Calculated properties

When the (010) ordered Hf0.75Zr0.25N surface in C2/m (slab thickness = 8.0 Å) is calculated with r2SCAN meta-GGA, the N(E) within ~0.2 eV of E_F is 0.497 states/eV per atom.
When HfZrNbN3 in I4mm is calculated with DFT (PBEsol), the N(E) within ~0.2 eV of E_F is 0.375 states/eV per atom.
When the (110) Li2PtGa surface in F-43m (slab thickness = 4.2 Å) is calculated with DFT (PBEsol), the N(E) within ~0.2 eV of E_F is 0.334 states/eV per atom.
We ran WC on the (001) surface of Ni3In2Sb2 in C2/m (15.4 Å film) and found that its N(E) within ~0.2 eV of E_F is 0.581 states/eV per atom.
When the (001) CrB-type YbSi surface (slab thickness = 15.3 Å) is calculated with DFT (PBEsol), the N(E) within ~0.2 eV of E_F is 0.265 states/eV per atom.
When an atomically thin sheet of Td-tungsten(IV) telluride (number of layers: 1) is calculated with rVV10, the N(E) within ~0.2 eV of E_F is 0.177 states/eV per atom.
When the (100) IrNiSi2 surface in Pmn21 (slab thickness = 7.0 Å) is calculated with DFT (PBE), the N(E) within ~0.2 eV of E_F is 0.515 states/eV per atom.
We ran DFT (PBEsol) on the (10-11) tetraindium tritelluride surface in R-3m (slab thickness = 11.1 Å) (remark: doubtful) and found that its N(E) within ~0.2 eV of E_F is 0.333 states/eV per atom.